formula  system  functional  remark  result
isolated neutral N–Sr atom pair  lowest electronic state found, head-on collision, vs. center-of-mass energy  scalar-relativistic r²SCAN  not checked against measurements  distance of closest approach (at 1 eV) 1.542 Å; distance of closest approach (at 3 eV) 1.444 Å; distance of closest approach (at 10 eV) 1.262 Å; distance of closest approach (at 30 eV) 1.062 Å; distance of closest approach (at 100 eV) 0.836 Å; distance of closest approach (at 300 eV) 0.624 Å
an isolated pair of neutral Al and P atoms  lowest electronic state found, head-on collision, by centre-of-mass energy  scalar-relativistic CCSD(T)  not checked against measurements  distance of closest approach (at 1 eV) 1.684 Å; distance of closest approach (at 3 eV) 1.587 Å; distance of closest approach (at 10 eV) 1.399 Å; distance of closest approach (at 30 eV) 1.144 Å; distance of closest approach (at 100 eV) 0.833 Å; distance of closest approach (at 300 eV) 0.605 Å
an isolated pair of neutral Rb and W atoms  lowest electronic state found, head-on collision, by centre-of-mass energy  scalar-relativistic Hartree-Fock  not checked against measurements; lacks spin-orbit coupling, which matters here  distance of closest approach (at 1 eV) 2.704 Å; distance of closest approach (at 3 eV) 2.283 Å; distance of closest approach (at 10 eV) 1.854 Å; distance of closest approach (at 30 eV) 1.531 Å; distance of closest approach (at 100 eV) 1.207 Å
isolated neutral Rh–Pb atom pair  lowest electronic state found, head-on collision, vs. center-of-mass energy  scalar-relativistic MP2  not checked against measurements; lacks spin-orbit coupling, which matters here  distance of closest approach (at 30 eV) 1.517 Å; distance of closest approach (at 100 eV) 1.259 Å; distance of closest approach (at 300 eV) 1.005 Å
isolated neutral Cl–Bi atom pair  lowest electronic state found, head-on collision, vs. center-of-mass energy  scalar-relativistic LDA  not checked against measurements  distance of closest approach (at 300 eV) 0.872 Å; distance of closest approach (at 1000 eV) 0.627 Å; distance of closest approach (at 3000 eV) 0.4369 Å
isolated neutral Mg–Ge atom pair  lowest electronic state found, head-on collision, vs. center-of-mass energy  scalar-relativistic MP2  not checked against measurements  distance of closest approach (at 1 eV) 1.976 Å; distance of closest approach (at 3 eV) 1.802 Å; distance of closest approach (at 10 eV) 1.515 Å; distance of closest approach (at 30 eV) 1.191 Å; distance of closest approach (at 100 eV) 0.897 Å; distance of closest approach (at 300 eV) 0.680 Å
isolated neutral Co–As atom pair  lowest electronic state found, head-on collision, vs. center-of-mass energy  scalar-relativistic ωB97M-V  not checked against measurements  distance of closest approach (at 1000 eV) 0.556 Å; distance of closest approach (at 3000 eV) 0.3894 Å
an isolated pair of neutral Ge and Cd atoms  lowest electronic state found, head-on collision, by centre-of-mass energy  scalar-relativistic ωB97M-V  not checked against measurements  distance of closest approach (at 1000 eV) 0.636 Å; distance of closest approach (at 3000 eV) 0.4587 Å
isolated system of two neutral beryllium atoms  lowest electronic state found, head-on collision, vs. center-of-mass energy  scalar-relativistic LDA  not checked against measurements  distance of closest approach (at 1 eV) 1.604 Å; distance of closest approach (at 3 eV) 1.384 Å; distance of closest approach (at 10 eV) 1.037 Å; distance of closest approach (at 30 eV) 0.681 Å; distance of closest approach (at 100 eV) 0.4268 Å; distance of closest approach (at 300 eV) 0.2615 Å
isolated neutral Cu–Sb atom pair  lowest electronic state found, head-on collision, vs. center-of-mass energy  scalar-relativistic ωB97M-V  not checked against measurements  distance of closest approach (at 1 eV) 1.862 Å; distance of closest approach (at 3 eV) 1.763 Å; distance of closest approach (at 10 eV) 1.579 Å; distance of closest approach (at 30 eV) 1.360 Å; distance of closest approach (at 100 eV) 1.102 Å; distance of closest approach (at 300 eV) 0.872 Å
an isolated pair of neutral F and Y atoms  lowest electronic state found, head-on collision, by centre-of-mass energy  scalar-relativistic r²SCAN  not checked against measurements  distance of closest approach (at 1 eV) 1.402 Å; distance of closest approach (at 3 eV) 1.360 Å; distance of closest approach (at 10 eV) 1.254 Å; distance of closest approach (at 30 eV) 1.086 Å; distance of closest approach (at 100 eV) 0.860 Å; distance of closest approach (at 300 eV) 0.661 Å
an isolated pair of neutral Cu and Sr atoms  lowest electronic state found, head-on collision, by centre-of-mass energy  scalar-relativistic PBE0  not checked against measurements  distance of closest approach (at 1 eV) 2.006 Å; distance of closest approach (at 3 eV) 1.825 Å; distance of closest approach (at 10 eV) 1.555 Å; distance of closest approach (at 30 eV) 1.299 Å; distance of closest approach (at 100 eV) 1.028 Å; distance of closest approach (at 300 eV) 0.807 Å